Within r²SCAN, orthorhombic BaMg2O3 (Cmc21, #36) is found to have an EST (hole) of 0.549 eV and a hole polaron level above the VBM of 1.49 eV.
orthorhombic NbRhGe (Pnma, #62) was studied in r2SCAN+rVV10, where its bulk modulus K equals 227 GPa.
CrBe7Sn8Sb16 (I-4) was studied in r²SCAN, where its ΔHf equals -0.01 eV atom⁻¹.
Within r²SCAN, trigonal TiNi15Si24 (P3m1, #156) is found to have a mass per unit volume of 5.06 g/cm³, an E_hull (compound itself excluded from the hull) of 83 meV atom⁻¹, a cohesive energy of 5.00 eV atom⁻¹ and an electronic density of states at the Fermi level N(EF) of 0.27 per eV per atom.